When a normal C-C bond near the interface between SiO₂ and the polar faces of 4H-SiC (model 4) (1.1 Å into the 4H-SiC from interface 1, the Si face, (0001), of 4H-SiC against SiO2, total charge 0, reaction: C-C + H2O → C-OH + H-C) is calculated with HISS + transition-state theory with a kT/h prefactor (remark: one path at one site in one model; not checked against measurements), the decadic logarithm of the forward rate constant in 1/s, corrected for zero-point energy, at 125 °C is -32.0, the decadic logarithm of the forward rate constant in 1/s, corrected for zero-point energy, at 400 °C is -13.4, the log10 of the ZPE-corrected reverse rate constant in s⁻¹ at 125 °C is -13.9 and the log10 of the ZPE-corrected reverse rate constant in s⁻¹ at 400 °C is -2.7.

When the etch step (*O)3TiF + HCl(g) → (*O)2TiClF···*OH (HCl adding across the Ti-O back bond; Ti in place of the reacting Si atom) on α-cristobalite SiO₂ cut along the (101) plane and hydroxylated to 4.9 Q³ Si–OH groups per nm² (lateral cell size: 1.63 nm²) is calculated with r2SCAN+rVV10, the product Ti-Cl bond length (new bond) is 2.32 Å and the product O-H bond length (new bond) is 0.97 Å.